| Formula | Case | Method | Remark | Result |
|---|---|---|---|---|
| V_O near the a-Al2O3/a-InGaZn4O7 interface | 5.0 Å from interface 1 in a-InGaZn4O7, coordinated by 1 Ga and 3 Zn | HSE06 | one site in one model; one charge is only metastable; the glass itself may hold the carrier; includes a wider rearrangement of the stack; a lower structure may be missing; this method missed its lab check | thermodynamic charge-state transition energy (+2/+1) measured from the valence band top of amorphous InGaZn4O7 2.53 eV; conduction band minimum of amorphous InGaZn4O7 minus the (+2/+1) charge transition level -0.05 eV; thermodynamic charge-state transition energy (+2/+1) measured from the valence band top of amorphous Al2O3 2.24 eV; conduction band minimum of amorphous Al2O3 minus the (+2/+1) charge transition level 3.20 eV |
| interstitial H near the a-HfO2/a-InGaZn4O7 interface | depth of 1.1 Å in amorphous InGaZn4O7 from interface 1, 1 O neighbor(s) in charge state +1, 1 Hf and 1 Zn neighbor(s) in charge state -1 | r²SCAN | one site in one model; one charge is only metastable; the same calculation in HSE06 missed its lab check | thermodynamic charge-state transition energy (+1/-1) measured from the valence band top of amorphous InGaZn4O7 2.35 eV |